r²SCAN+U gives Cs3MoO4 (P-1) a formation energy of -1.9 eV/atom.

r2SCAN predicts that LiMgTiF6 (P312, trigonal) has a formation energy of -3.6 eV/atom.

r2SCAN gives MgAlSiAs3 (C222_1, orthorhombic) a formation energy of -0.5 eV/atom.

r²SCAN+rVV10 predicts that Ta2NiSe6 (P-3m1, trigonal) has a formation energy of -0.7 eV/atom.

r²SCAN+rVV10 predicts that HgTaHS2 (P-6m2, hexagonal) has a formation energy of -0.8 eV/atom.

r2SCAN gives LiCrTe2 (P-6m2) a formation energy of -0.5 eV/atom.

r2SCAN gives Na2In2Bi2Sb5As (Pmn2_1, orthorhombic) a formation energy of -0.2 eV/atom.

r2SCAN gives Zn2SnSiAs4 (I-4, tetragonal) a formation energy of -0.3 eV/atom.

HSE06 predicts that Ce3N4 (I-43d, cubic) has a formation energy of -1.2 eV/atom.

r2SCAN gives Ca3WN3 (Cmcm) a formation energy of -1.1 eV/atom.

r²SCAN+rVV10 gives SnO (stannous oxide) (R3, rhombohedral) a formation energy of -1.3 eV/atom. Experimentally, SnO (P4/nmm) has a formation enthalpy of -283.3 kJ/mol, or -1.468 eV/atom (298 K).

r²SCAN+U predicts that CuNi4O5 (P-1) has a formation energy of -1.1 eV/atom.

r²SCAN+U predicts that CuBe2AlO4 (P-3m1) has a formation energy of -2.7 eV/atom.

HSE06 gives ZnBe2O3 (Imm2, orthorhombic) a formation energy of -2.4 eV/atom.

r2SCAN predicts that Cu4Se5S (Pmmn, orthorhombic) has a formation energy of -0.1 eV/atom.

r2SCAN gives ScV2MoC3H (R3m) a formation energy of -0.5 eV/atom.

r²SCAN+rVV10 gives Ba3BiN (R-3m, rhombohedral) a formation energy of -1.1 eV/atom.

r²SCAN+rVV10 predicts that InMoTe3 (Pm, monoclinic) has a formation energy of -0.3 eV/atom.

r²SCAN+rVV10 gives MgHgTe2 (I-42d) a formation energy of -0.6 eV/atom.

r²SCAN+rVV10 gives BaSn3S4 (Pm, monoclinic) a formation energy of -1.0 eV/atom.

r2SCAN gives Ge2As2S7 (Pba2, orthorhombic) a formation energy of -0.3 eV/atom.

r²SCAN+U gives CrTaO4 (chromium(III) tantalate) (P2/m, monoclinic) a formation energy of -2.8 eV/atom.

r²SCAN+rVV10 gives SnSb4 (R-3m) (no spin) a formation energy of 0.0 eV/atom.

HSE06 gives Cu4SnP10 (R3m) a formation energy of -0.2 eV/atom.

r2SCAN predicts that Tm3S4 (C2/m, monoclinic) has a formation energy of -2.3 eV/atom.

r2SCAN predicts that NiIr7Si8 (Pm, monoclinic) has a formation energy of -0.7 eV/atom.

r²SCAN+rVV10 predicts that SbB3N3 (P3, trigonal) has a formation energy of -1.2 eV/atom.

r2SCAN predicts that ScPt6In (Fm-3m, cubic) has a formation energy of -0.8 eV/atom.

r²SCAN+rVV10 gives PtSnS4 (P-3m1, trigonal) a formation energy of -0.5 eV/atom.

r²SCAN+U predicts that Mg30CoTiO32 (P4/mmm, tetragonal) has a formation energy of -3.0 eV/atom.

vdW-DF-cx predicts that YGeH (Cmcm, orthorhombic) has a formation energy of -0.8 eV/atom.

HSE06 gives TiGe3O8 (Cmmm, orthorhombic) a formation energy of -2.0 eV/atom.